Simulation summary

Mg₂Y (Fd3̄m, cubic) by DFT (PBEsol) → electron-phonon mass enhancement parameter λ 0.518, electron mean free path at 300 K 2.894 nm
Ba₄PN (P2/m, monoclinic) by DFT (PBEsol) (remark: doubtful) → electron-phonon mass enhancement parameter λ 0.378, electron mean free path at 300 K 3.975 nm
niobium(II) oxide (Pm3̄m, cubic), P = 7.5 GPa by DFT (PBEsol) → electron-phonon mass enhancement parameter λ 0.451, electron mean free path at 300 K 9.785 nm
Ir₃Au (Cmmm, orthorhombic), lattice parameters set to Pt₃Au values by r2SCAN meta-GGA → electron-phonon mass enhancement parameter λ 1.045, electron mean free path at 300 K 1.818 nm
Mo₂RuNi (Cmmm, orthorhombic) by r2SCAN meta-GGA → electron-phonon mass enhancement parameter λ 0.468, electron mean free path at 300 K 6.885 nm
Ba2TiTaO6 (Fm-3m) by r2SCAN meta-GGA → electron-phonon mass enhancement parameter λ 0.170, electron mean free path at 300 K 13.20 nm
SrCaAuAg (Amm2, orthorhombic) by r2SCAN meta-GGA → electron-phonon mass enhancement parameter λ 0.292, electron mean free path at 300 K 10.90 nm
W₆PtAl (Pm3̄, cubic), lattice parameters set to Nb₆PtAl values by DFT (PBEsol) → electron-phonon mass enhancement parameter λ 0.349, electron mean free path at 300 K 4.696 nm